* unsupported 6-cation-layer HfO₂ (100) slab cleaved from the antipolar Pbca phase, top and bottom surfaces each with 2 H₂O added per 26 Å², Miller indices of the 10.0 × 5.2 × 5.0 Å cell: one-shot HSE06 on r²SCAN+rVV10 orbitals and geometries (remark: the same calculation in r2SCAN+rVV10 missed its lab check) surface energy (mean of both faces, relative to the crystal and free H2O at 0 K) -0.03 J/m2, energy change from the bare film (per H2O taken up, negative if favorable) -1.631 eV
* polar o-phase (Pca21) ZrO₂ (011) film with 6 layers of metal ions and vacuum on both sides, polar axis along c, 3 H₂O adsorbed on each surface and 1 H⁺ transferred from the positive to the negative surface per 38 Å² cell: one-shot HSE06 on r²SCAN+rVV10 orbitals and geometries (remark: not checked against measurements) surface energy (mean of both faces, relative to the crystal and free H2O at 0 K) -0.03 J/m2, energy relative to the bulk monoclinic (P21/c) phase and free H2O at 0 K 51.4 meV per cation, energy of the crystal that it was cut from relative to the bulk monoclinic (P21/c) phase 62.4 meV per cation
* polar o-phase (Pca21) Hf₀.₅Zr₀.₅O₂ (001) film with 3 layers of metal ions and vacuum on both sides, polarization along the c axis, alternating Hf/Zr layers, per 26 Å² surface cell: 2 adsorbed H₂O per side, 1 H⁺ moved from the positive to the negative side: one-shot HSE06 on r²SCAN+rVV10 orbitals and geometries (remark: not checked against measurements) surface energy (mean of both faces, relative to the crystal and free H2O at 0 K) -0.10 J/m2, energy relative to the bulk monoclinic (P21/c) phase and free H2O at 0 K 12.2 meV per cation, energy of the crystal that it was cut from relative to the bulk monoclinic (P21/c) phase 66.7 meV per cation, energy change from the bare film (per cell, taking up H2O, negative if favorable) -7.453 eV